compound, symmetry, system, theory, remark, result
CGa4Cl6O, R3m, -, rVV10, -, electron effective mass 1.55 m_e
AlMnPd6, P4/mmm, -, PBEsol, -, density of states within about 0.2 eV of the Fermi level 0.850 states/eV per atom; spin polarisation near the Fermi level 2.28 %; shear modulus (Hill average) 62.23 GPa; Young's modulus (Hill average) 168.1 GPa; elastic constant C11 299.9 GPa; elastic constant C12 101.8 GPa
CdMnSe2, Cm, -0.8% biaxial strain in the (001) plane, r2SCAN, -, longest distance from Mn to its first shell of neighbours 2.559 Å; strain normal to the (001) plane 0.801 %
LiCa5Cd5Sn, Imm2, -, r2SCAN, -, volume 26 Å³/atom
SrSc2S3O, Cmc21, +1.5% biaxial strain in the (001) plane, vdW-DF2, -, "energy relative to the unstrained cell 2.974 meV/atom; mean in-plane stress, positive in tension 1.557 GPa"
Cs2KAsF6, Fm-3m, -, N12-SX, -, volume 20 Å³/atom
Ta2MoTe6, C2/m, -, rev-vdW-DF2, doubtful, density of states within about 0.2 eV of the Fermi level 0.352 states/eV per atom
HfTi2Se6, C2/m, -, r²SCAN+rVV10, -, volume 23 Å³/atom